{"compound": "ZnHgS2", "space_group": "P-4m2", "method": "PET-MAD-S 1.6+D3(BJ) (machine-learned potential)", "heat of formation [eV per atom]": -0.6}
{"compound": "cubic S2Ti", "method": "PBEsol", "heat of formation [eV per atom]": -1.3, "expt.": "S2Ti (A (low-temperature solid), P-3m1): formation enthalpy -407.1 kJ/mol (298 K)"}
{"compound": "HfN2Nb", "space_group": "P-6m2", "method": "PBE", "heat of formation [eV per atom]": -1.3}
{"compound": "BrNPt2", "space_group": "P-4m2", "method": "optB88-vdW", "heat of formation [eV per atom]": 0.4}
{"compound": "HfMoSeTe3", "space_group": "P3m1", "method": "PET-OMat-S (machine-learned potential)", "remark": "doubtful: it includes the strain energy of another functional's geometry", "heat of formation [eV per atom]": -0.6}
{"compound": "SrPbAl4Te8", "space_group": "P422", "method": "PBEsol", "remark": "doubtful: it includes the strain energy of another functional's geometry", "heat of formation [eV per atom]": -0.6}
{"compound": "CoGeHo", "space_group": "Pnma", "method": "PBE", "heat of formation [eV per atom]": -0.7}
{"compound": "AlFeLa2O6", "space_group": "P4/mmm", "method": "LDA", "remark": "doubtful: it includes the strain energy of another functional's geometry", "heat of formation [eV per atom]": -3.2}
{"compound": "C2HfSi2Sn", "space_group": "Imm2", "method": "PBEsol", "heat of formation [eV per atom]": 0.0}
{"compound": "MgHgZnTe3", "space_group": "Cm", "method": "PBEsol", "heat of formation [eV per atom]": -0.4}
{"compound": "CrMn2Si6", "space_group": "C222", "method": "PBE", "heat of formation [eV per atom]": -0.3}
{"compound": "Mn6RuPd", "space_group": "P-6m2", "method": "WC", "remark": "doubtful: it includes the strain energy of another functional's geometry", "heat of formation [eV per atom]": 0.0}
{"compound": "KCr2TiF11", "space_group": "C2/m", "method": "PBE+U", "heat of formation [eV per atom]": -3.2}
{"compound": "O2Si", "space_group": "I41/amd", "method": "PBE+D3(BJ)", "heat of formation [eV per atom]": -2.6, "expt.": "O2Si (α-quartz, P3121): formation enthalpy -911 kJ/mol (298 K)"}
{"compound": "LiNiO6Cl", "space_group": "P312", "method": "RPBE", "heat of formation [eV per atom]": -0.1}
{"compound": "S4Se2Sn2Ti", "space_group": "P3m1", "method": "PBEsol", "remark": "doubtful: it includes the strain energy of another functional's geometry", "heat of formation [eV per atom]": -0.6}
{"compound": "AuGaLuSc", "space_group": "F-43m", "method": "PET-OMat-S (machine-learned potential)", "heat of formation [eV per atom]": -0.7}
{"compound": "AgAu", "space_group": "R-3m", "method": "PBE", "remark": "doubtful: it includes the strain energy of another functional's geometry", "heat of formation [eV per atom]": 0.0, "expt.": "Ag0.5Au0.5 (alloy, Fm-3m): formation enthalpy -0.95 kcal/mol (solid solution)"}
{"compound": "GePt3Si3Ti", "space_group": "Pm", "method": "SevenNet-0 (machine-learned potential)", "remark": "doubtful: it relaxed to a cell whose proportions differ from the given one's by over 8%", "heat of formation [eV per atom]": -0.6}
{"compound": "As3LaSb2", "space_group": "P-6m2", "method": "LDA", "heat of formation [eV per atom]": -0.3}
{"compound": "MgNa2Se2", "space_group": "Ibam", "method": "PBEsol", "heat of formation [eV per atom]": -1.1}
{"compound": "LaTiO2Se", "space_group": "P4/mmm", "method": "LDA", "heat of formation [eV per atom]": -2.5}
{"compound": "GePd2", "space_group": "Pnma", "method": "r²SCAN", "remark": "doubtful: it includes the strain energy of another functional's geometry", "heat of formation [eV per atom]": -0.5}
{"compound": "KBaHfNbO6", "space_group": "F-43m", "method": "rSCAN", "remark": "doubtful: it includes the strain energy of another functional's geometry", "heat of formation [eV per atom]": -3.2}
{"compound": "Ca2GeCrO5", "space_group": "Cm", "method": "PBE+U", "heat of formation [eV per atom]": -2.6}
{"compound": "As6Ga5Sb", "space_group": "P31m", "method": "RPBE", "remark": "doubtful: it includes the strain energy of another functional's geometry", "heat of formation [eV per atom]": -0.2}
{"compound": "S2Se4Sn2V", "space_group": "C2/m", "method": "PBE", "remark": "doubtful: it includes the strain energy of another functional's geometry", "heat of formation [eV per atom]": -0.4}
{"compound": "CuRu", "space_group": "Cmmm", "method": "PBEsol", "heat of formation [eV per atom]": 0.4}
{"compound": "Si3C2Ge", "space_group": "P63mc", "method": "r²SCAN", "heat of formation [eV per atom]": 0.2}
{"compound": "ordered Sn0.5Si0.5O2", "space_group": "Pmma", "method": "r²SCAN", "heat of formation [eV per atom]": -2.1}
{"compound": "Ba2La2CdO6", "space_group": "I4/mmm", "method": "LAK", "remark": "doubtful: it includes the strain energy of another functional's geometry", "heat of formation [eV per atom]": -2.7}
{"compound": "Ag2In", "space_group": "P63/mmc", "method": "LAK", "remark": "doubtful: it includes the strain energy of another functional's geometry", "heat of formation [eV per atom]": 0.1}